First-principles data

amorphous Si4O5N2, reaction Si-N + HCl → Si-Cl + H-N of one molecule with one Si-N bond, at one 1.73 Å bond picked as typical, with the attacked Si bonded to 2 O and 2 N, and the leaving N to 3 Si at angles of 123° and 125° to the bond by r²SCAN+rVV10 (remark: barely checked against measurements; a learned potential made the glass; probably about 0.2 eV too low, to judge by coupled cluster on molecules; the attacked bond doesn't fully break; a higher saddle may lie on the way) => transition-state energy (relative to the free gas and the empty glass) 1.10 eV, activation barrier (from the molecule's lowest state beside the bond) 0.71 eV
Ga2O3 (amorphous), reaction Ga-O + H2S → Ga-SH + H-O of one molecule with one Ga-O bond, attack at the Ga of one GaO6 unit, 2.01 Å bond taken as typical, leaving O shared by 3 Ga at 107° and 131° to this bond by r²SCAN on r²SCAN+rVV10 geometries (remark: barely checked against measurements; a learned potential made the glass; other bonds change too; probably about 0.2 eV too low, to judge by coupled cluster on molecules; the search is unsure in glasses with a metal) => transition-state energy (relative to the free gas and the empty glass) 3.14 eV, activation barrier (from the molecule's lowest state beside the bond) 0.25 eV
HfAl2O5 (amorphous), reaction Al-O + H2 → Al-H + H-O of one molecule with one Al-O bond, local geometry of one site selected for a low transition state: Al–O 1.66 Å, Al–O–Al 139°, 4 O nearest neighbours at the attacked Al, 2 Al at the leaving O by r²SCAN on r²SCAN+rVV10 geometries (remark: barely checked against measurements; a learned potential made the glass; other bonds change too; probably about 0.2 eV too low, to judge by coupled cluster on molecules; the search is unsure in glasses with a metal; the attacked bond doesn't fully break) => transition-state energy (relative to the free gas and the empty glass) 1.41 eV, activation barrier (from the molecule's lowest state beside the bond) 0.76 eV
organosilicate glass (SiCOH) with CH2 as a quarter of its bridges (modelled as Si32C16O48H32), reaction Si-C + H2S → Si-SH + H-C of one molecule with one Si-C bond, at one 1.86 Å bond picked as typical, with the attacked Si bonded to 2 O and 2 C, and the leaving C to 2 H and 2 Si at angles of 107°, 110° and 115° to the bond by PBE0-D3(BJ) on r²SCAN+rVV10 geometries (remark: barely checked against measurements; the glass is a bond-switching model; probably about 0.2 eV too low, to judge by coupled cluster on molecules) => transition-state energy (relative to the free gas and the empty glass) 2.57 eV, activation barrier (from the molecule's lowest state beside the bond) 3.08 eV
amorphous HfSiO4, reaction Hf-O + H2S → Hf-SH + H-O of one molecule with one Hf-O bond, at one 2.09 Å bond picked for a low transition state, with the attacked Hf bonded to 6 O, and the leaving O to 3 Hf at angles of 97° and 151° to the bond by r²SCAN+rVV10 (remark: barely checked against measurements; a learned potential made the glass; other bonds change too; probably about 0.2 eV too low, to judge by coupled cluster on molecules; the search is unsure in glasses with a metal; the attacked bond doesn't fully break) => transition-state energy (relative to the free gas and the empty glass) -0.27 eV, activation barrier (from the molecule's lowest state beside the bond) 0.80 eV
Nb2O5 (amorphous), reaction Nb-O + HF → Nb-F + H-O of one molecule with one Nb-O bond, arithmetic mean across 3 typical bonds by rev-vdW-DF2 on r²SCAN+rVV10 geometries (remark: barely checked against measurements; a learned potential made the glass; probably about 0.2 eV too low, to judge by coupled cluster on molecules; the search is unsure in glasses with a metal; many such bonds gave no path; at some sites the attacked bond doesn't fully break; at some sites a higher saddle may lie on the way) => transition-state energy (relative to the free gas and the empty glass) 0.30 eV
GeSe (amorphous), reaction Ge-Se + H2 → Ge-H + H-Se of one molecule with one Ge-Se bond, at one Ge–Se bond (2.53 Å) chosen for its low-lying transition state, where the attacked Ge has 2 Se and 1 Ge neighbors and the leaving Se has 2 Ge neighbors and a bond angle of 99° by PBE0-D3(BJ) on r²SCAN+rVV10 geometries (remark: barely checked against measurements; a learned potential made the glass; probably about 0.2 eV too low, to judge by coupled cluster on molecules; the highest of 2 saddles; a higher saddle may lie on the way) => transition-state energy (relative to the free gas and the empty glass) 0.93 eV, activation barrier (from the molecule's lowest state beside the bond) 0.99 eV
TiSi2O6 (amorphous), reaction Ti-O + NH3 → Ti-NH2 + H-O of one molecule with one Ti-O bond, one representative site: d(Ti–O) = 1.79 Å, ∠Ti–O–Si = 129°, attacked Ti neighbors 4 O, leaving O neighbors 1 Si + 1 Ti by PBE0-D3(BJ) on r²SCAN+rVV10 geometries (remark: barely checked against measurements; a learned potential made the glass; probably about 0.2 eV too low, to judge by coupled cluster on molecules; the search is unsure in glasses with a metal; the attacked bond doesn't fully break) => transition-state energy (relative to the free gas and the empty glass) 1.08 eV
Zn2SiO4 (amorphous), reaction Zn-O + HF → Zn-F + H-O of one molecule with one Zn-O bond, arithmetic mean across 2 typical bonds by PBE0-D3(BJ) on r²SCAN+rVV10 geometries (remark: barely checked against measurements; a learned potential made the glass; probably about 0.2 eV too low, to judge by coupled cluster on molecules; the search is unsure in glasses with a metal; many such bonds gave no path; the molecule may have easier ways to react; at some sites the attacked bond doesn't fully break; at some sites a higher saddle may lie on the way) => transition-state energy (relative to the free gas and the empty glass) 0.95 eV
glassy SiO_x at x = 1.75 (Si40O70 structural model), reaction Si-Si + HCl → Si-Cl + H-Si of one molecule with one Si-Si bond, bond length 2.3 Å (site chosen for a low product energy), attacked Si bonded to 3 O and 1 Si, leaving Si bonded to 3 O and 1 Si, angles to the bond 110°, 110° and 111° by rev-vdW-DF2 on r²SCAN+rVV10 geometries (remark: barely checked against measurements; the glass is a bond-switching model; other bonds change too; probably about 0.2 eV too low, to judge by coupled cluster on molecules; the highest of 2 saddles) => transition-state energy (relative to the free gas and the empty glass) 1.98 eV, activation barrier (from the molecule's lowest state beside the bond) 2.38 eV
GeSe2 (amorphous), reaction Ge-Se + HCl → Ge-Cl + H-Se of one molecule with one Ge-Se bond, one representative site, d(Ge–Se) = 2.38 Å, ∠Ge–Se–Ge = 80°, attacked Ge bound to 4 Se, leaving Se to 2 Ge by rev-vdW-DF2 on r²SCAN+rVV10 geometries (remark: barely checked against measurements; a learned potential made the glass; probably about 0.2 eV too low, to judge by coupled cluster on molecules; the highest of 2 saddles) => transition-state energy (relative to the free gas and the empty glass) 0.62 eV, activation barrier (from the molecule's lowest state beside the bond) 1.06 eV
La2Hf2O7 (amorphous), reaction La-O + H2O → La-OH + H-O of one molecule with one La-O bond, single 2.42 Å bond chosen for low E_TS, 6 O around the attacked La, 1 Hf and 2 La around the leaving O, whose other bonds make 104° and 131° with this one by PBE0-D3(BJ) on r²SCAN+rVV10 geometries (remark: barely checked against measurements; a learned potential made the glass; other bonds change too; probably about 0.2 eV too low, to judge by coupled cluster on molecules; the search is unsure in glasses with a metal; the attacked bond doesn't fully break; the energy may include a settling of the glass) => transition-state energy (relative to the free gas and the empty glass) -0.91 eV
TiO2 (amorphous), reaction Ti-O + H2S → Ti-SH + H-O of one molecule with one Ti-O bond, one site selected for a low-lying transition state and product, d(Ti–O) = 2.08 Å, ∠Ti–O–Ti = 143°, attacked Ti with 5 O neighbors, leaving O with 2 Ti by PBE0-D3(BJ) on r²SCAN+rVV10 geometries (remark: barely checked against measurements; a learned potential made the glass; other bonds change too; probably about 0.2 eV too low, to judge by coupled cluster on molecules; the search is unsure in glasses with a metal; the attacked bond doesn't fully break; includes a lasting rearrangement of the glass) => transition-state energy (relative to the free gas and the empty glass) 0.61 eV
H-free amorphous silicon oxycarbide with 9 at.% C (Si42C10O64 model), reaction Si-C + H2S → Si-SH + H-C of one molecule with one Si-C bond, local geometry of one 1.94 Å bond selected for an energetically low transition state: target Si linked to 3 O and 1 C, outgoing C to 4 Si with back bonds at 106°, 110° and 114° to the reacting bond by r²SCAN on r²SCAN+rVV10 geometries (remark: barely checked against measurements; the glass is a bond-switching model; probably about 0.2 eV too low, to judge by coupled cluster on molecules) => transition-state energy (relative to the free gas and the empty glass) 2.03 eV, activation barrier (from the molecule's lowest state beside the bond) 2.22 eV
fluorinated bixbyite In2O3(111), with 3.4 F per nm², ligand transfer F* + AlH(CH3)2 → H* + AlF(CH3)2, which hands H to a top In atom (originally bonded to 3 O and 3 F), 1.78 nm² cell by HSE06-D3(BJ)//r²SCAN+rVV10 (remark: r2SCAN+rVV10 missed its lab check on barriers; a higher saddle may lie on the way; a lower path may exist; the barrier may be largely the molecule's release from another site) => transition-state energy (relative to the separated reactants) -1.38 eV, reverse barrier (from the adsorbed products) 0.50 eV
La2Si2O7 (amorphous), reaction La-O + CH3OH → La-OCH3 + H-O of one molecule with one La-O bond, single typical site, bond length 2.64 Å, first shell of target La: 8 O, of leaving O: 1 Si and 3 La, angles to the bond at O: 94°, 98°, 113° by r²SCAN on r²SCAN+rVV10 geometries (remark: barely checked against measurements; a learned potential made the glass; other bonds change too; probably about 0.2 eV too low, to judge by coupled cluster on molecules; the search is unsure in glasses with a metal) => transition-state energy (relative to the free gas and the empty glass) 2.34 eV, activation barrier (from the molecule's lowest state beside the bond) 1.15 eV
LaAlO3 (amorphous), reaction La-O + H2 → La-H + H-O of one molecule with one La-O bond, arithmetic mean across 3 typical bonds by PBE0-D3(BJ) on r²SCAN+rVV10 geometries (remark: barely checked against measurements; a learned potential made the glass; probably about 0.2 eV too low, to judge by coupled cluster on molecules; the search is unsure in glasses with a metal; at some sites the attacked bond doesn't fully break; at some sites it includes a lasting rearrangement of the glass) => transition-state energy (relative to the free gas and the empty glass) 1.79 eV
amorphous C96H54 (a-C:H, [H] = 36 at.%), reaction C=C + HBr → C(Br)-CH of one molecule with one C=C bond, arithmetic mean across 3 typical bonds by r²SCAN+rVV10 (remark: barely checked against measurements; the glass is a bond-switching model; probably about 0.2 eV too low, to judge by coupled cluster on molecules; many such bonds gave no path) => transition-state energy (relative to the free gas and the empty glass) 1.70 eV
borosilicate glass with a 4:15 molar ratio of boron to silicon (model composition Si30B8O72), reaction B-O + H2 → B-H + H-O of one molecule with one B-O bond, single site chosen for a low-energy product: bond length 1.38 Å, B under attack with 3 O neighbors, departing O with 2 B neighbors and a bond angle of 130° by r²SCAN on r²SCAN+rVV10 geometries (remark: barely checked against measurements; the glass is a bond-switching model; probably about 0.2 eV too low, to judge by coupled cluster on molecules) => transition-state energy (relative to the free gas and the empty glass) 1.97 eV, activation barrier (from the molecule's lowest state beside the bond) 2.00 eV
InGaZnO4 (amorphous), reaction In-O + H2 → In-H + H-O of one molecule with one In-O bond, one typical site: 2.19 Å bond, attacked In with 6 O neighbors, leaving O with 4 In neighbors, angles to the bond 108°, 112° and 139° by r²SCAN+rVV10 (remark: barely checked against measurements; a learned potential made the glass; other bonds change too; probably about 0.2 eV too low, to judge by coupled cluster on molecules; the search is unsure in glasses with a metal; reducing the cations instead may be far more favourable) => transition-state energy (relative to the free gas and the empty glass) 1.61 eV, activation barrier (from the molecule's lowest state beside the bond) 0.95 eV
OSG network (SiCOH) of composition Si30C10O55H30 with a third as many CH3 groups as silicon atoms, reaction Si-CH3 + CH3OH → Si-OCH3 + CH4 of one molecule with one Si-CH3 bond, single typical site: bond length 1.84 Å, Si under attack with 3 O and 1 C neighbors, departing C with 3 H and 1 Si neighbors and angles to the bond of 109°, 111° and 112° by PBE0-D3(BJ) on r²SCAN+rVV10 geometries (remark: barely checked against measurements; the glass is a bond-switching model; probably about 0.2 eV too low, to judge by coupled cluster on molecules) => transition-state energy (relative to the free gas and the empty glass) 1.67 eV, activation barrier (from the molecule's lowest state beside the bond) 2.02 eV
amorphous SiO2 of low density, reaction Si-O + HCl → Si-Cl + H-O of one molecule with one Si-O bond, lowest found in a search over such bonds by rev-vdW-DF2 on r²SCAN+rVV10 geometries (remark: barely checked against measurements; the glass is a bond-switching model; probably about 0.2 eV too low, to judge by coupled cluster on molecules; the attacked bond doesn't fully break) => transition-state energy (relative to the free gas and the empty glass) 0.55 eV
Ta2O5 (amorphous), reaction Ta-O + CH3OH → Ta-OCH3 + H-O of one molecule with one Ta-O bond, one site selected for a low-lying transition state and product, d(Ta–O) = 1.97 Å, ∠Ta–O–Ta = 171°, attacked Ta with 6 O neighbors, leaving O with 2 Ta by r²SCAN+rVV10 (remark: barely checked against measurements; a learned potential made the glass; other bonds change too; probably about 0.2 eV too low, to judge by coupled cluster on molecules; the search is unsure in glasses with a metal; the attacked bond doesn't fully break) => transition-state energy (relative to the free gas and the empty glass) 0.08 eV, activation barrier (from the molecule's lowest state beside the bond) 0.43 eV
As2Se3 (amorphous), reaction As-Se + H2 → As-H + H-Se of one molecule with one As-Se bond, single site chosen for a low-energy product: bond length 2.52 Å, As under attack with 3 Se neighbors, departing Se with 2 As neighbors and a bond angle of 87° by PBE0-D3(BJ) on r²SCAN+rVV10 geometries (remark: barely checked against measurements; a learned potential made the glass; probably about 0.2 eV too low, to judge by coupled cluster on molecules) => transition-state energy (relative to the free gas and the empty glass) 1.28 eV, activation barrier (from the molecule's lowest state beside the bond) 1.31 eV
silicon-rich hydrogenated amorphous silicon nitride (SiN:H) with 13% H (modelled as Si52N56H16), reaction Si-H + NH3 → Si-NH2 + H2 of one molecule with one Si-H bond, at one 1.49 Å bond picked as typical, with the attacked Si bonded to 1 H, 2 N and 1 Si, and the leaving H to 1 Si by r²SCAN+rVV10 (remark: barely checked against measurements; the glass is a bond-switching model; probably about 0.2 eV too low, to judge by coupled cluster on molecules; a higher saddle may lie on the way) => transition-state energy (relative to the free gas and the empty glass) 1.44 eV, activation barrier (from the molecule's lowest state beside the bond) 0.49 eV
GeS2 (amorphous), reaction S-S + HBr → S-Br + H-S of one molecule with one S-S bond, at a single 2.05 Å bond chosen to give a low transition state, with the attacked S bonded to 1 S and 1 Ge and the departing S bonded to 1 S and 1 Ge at 101° to the bond by r²SCAN on r²SCAN+rVV10 geometries (remark: barely checked against measurements; a learned potential made the glass; other bonds change too; probably about 0.2 eV too low, to judge by coupled cluster on molecules; the highest of 2 saddles) => transition-state energy (relative to the free gas and the empty glass) 0.90 eV, activation barrier (from the molecule's lowest state beside the bond) 1.06 eV